{"formula": "Mg₅Ni₂Ge", "sg": "I4/mcm", "xc": "PBEsol", "direction-averaged CLTE (PBEsol, full QHA, T = 300 K) [×10⁻⁶ K⁻¹]": 16.3, "fraction of the positive thermal expansion canceled by negative-Grüneisen modes at room temperature (PBEsol) [%]": 0.0, "PBEsol thermal expansion mismatch with 21 × 10⁻⁶/K (average linear coefficient at room temperature) [×10⁻⁶ K⁻¹]": 5.6}
{"formula": "Be₂PdS₃", "sg": "P4̄m2", "xc": "HSE06", "calculated band gap E_g [eV]": 1.47}
{"formula": "SnI₂Cl₄", "sg": "Pca2₁", "xc": "r²SCAN+rVV10", "calculated Kane energy E_P of the lowest direct interband transition [eV]": 0.00}
{"formula": "zinc tetracyanoplatinate", "sg": "P4₂/mcm", "xc": "r2SCAN", "magnetization M [Bohr magnetons per atom]": 0.00}